DFT (r2SCAN) run on c-BP, beryllium-on-boron substitution, charge state -1 finished: direction-independent on-site spring constant k of beryllium = 16.1 eV/Å²
DFT (r2SCAN) run on GaAs, beryllium-on-gallium substitution, charge state -1 finished: direction-independent on-site spring constant k of beryllium = 6.9 eV/Å²
hybrid DFT (HSE06) run on BN [No. 216], beryllium-on-boron substitution, charge state -1 finished: direction-independent on-site spring constant k of beryllium = 24.6 eV/Å²
DFT-PBEsol run on 3C-SiC [F-43m], Be on Si's site, charge -2 finished: direction-independent on-site spring constant k of beryllium = 10.4 eV/Å²